compound	symmetry	system	functional	remark	result
InP(110) surface carrying 4.1 adsorbed hydrogen atoms per nm², with no adsorbates beforehand	-	reaction 1/2 H2(g) → H(surface), 1.47 nm^2 surface supercell	(RPA+rSE)@PBEsol//r²SCAN+rVV10	r2SCAN+rVV10 missed its lab check on metals	mean ΔE_rxn from zero up to this coverage -0.15 eV
methylated a-SiO2 slab modeling SiOCH, bearing 2.8 Si-CH3 groups and 1.4 OH groups per nm²	-	RuO4 adsorbed on a full inhibitor layer of butyltrihydroxysilane (bound by Si(nBu)(OH)3 → SiC4H11O3* + H*; 2.8 per nm²), 1.45 nm² slab cell, gas phase at 10 Pa	transition-state theory on HSE06-D3(BJ)//r²SCAN+rVV10	not checked against measurements; one patch of a glass that a learned potential made; the slab may have a lower form; with estimated vibrations	base-10 logarithm of the equilibrium fractional coverage of the intact adsorbate at 250 °C, without reactions -7.4
zinc-blende Ge0.5Si0.5	-	manganese substituting for silicon	HSE06 hybrid DFT	less sure for a partly filled d or f shell; this method missed its lab check	charge-state transition level (0/-) referenced to the VBM 0.46 eV; charge-state transition level (0/-) under the CBM 0.63 eV
hydrolytic cleavage by H3O⁺(aq) of the Si–O bond in Si(NH2)2(OH)-OSiH3 (a molecular model of SiO_xN_y)	-	3 extra explicit H2O, [etchant] = 1 M, associative pathway	DLPNO-CCSD(T)/CBS//B3LYP-D4 plus ωB97M-V/SMD solvation	this method missed its lab check	G(TS4) − G(separated reactants) for Si–O bond formation at 25 °C -28.1 kJ/mol; ΔG for forming the fourth intermediate, an adduct, from the isolated reactants at 25 °C -39.5 kJ/mol; ΔG(TS5) vs. separated reactants (3 H transfers, 25 °C) -5.4 kJ/mol; relative free energy ΔG of the adduct IM5 at 25 °C (separated reactants taken as zero) -16.2 kJ/mol; TS6 Gibbs energy vs. free reactants (Si-O bond rupture, 25 °C) -10.8 kJ/mol; ΔG of the product complex vs. separated reactants (25 °C) -59.8 kJ/mol
dissociative electron attachment to gas-phase C2F3 yielding F⁻ and C2F2	-	parent molecule: trifluorovinyl radical	PBE0-D3(BJ)//ωB97X-D3(BJ)	not checked against measurements	thermochemical threshold at 0 K 0.11 eV
the gas-phase ion-pair formation e⁻ + VS → V⁺ + S⁻ + e⁻	-	-	r²SCAN-D4//ωB97X-D3(BJ)	not checked against measurements	thermochemical threshold at 0 K 9.40 eV
hydroxylated m-ZrO2(-111) with 4.5 × 10¹⁴ bridging OH/cm²	-	HfCl4 adsorbed on a full inhibitor layer of bis(dimethylamino)dimethylsilane (bound by SiMe2(NMe2)2 + H* → SiC4H12N* + C2H7N; 2.3 per nm²), less one molecule per cell,, 1.33 nm² slab cell, gas phase at 10 Pa	transition-state theory on rev-vdW-DF2//r²SCAN+rVV10	not checked against measurements; with estimated vibrations	base-10 logarithm of the equilibrium fractional coverage of the intact adsorbate at 250 °C, without reactions 0.0
YAl3N4	#8	hydrogen substituting for nitrogen, ordered alloy, Wyckoff position 2a, neighbors: 2 Al + 2 Y, mean distance 1.99 Å	DD-RSH-CAM	-	nearest-neighbour H–Al distance, charge state +2 1.78 Å; H dopant offset from the lattice site at q = +2 0.30 Å; nearest-neighbour H–Al distance, charge state +1 1.72 Å; H dopant offset from the lattice site at q = +1 0.50 Å; nearest-neighbour H–Al distance, charge state 0 1.70 Å; H dopant offset from the lattice site at q = 0 1.38 Å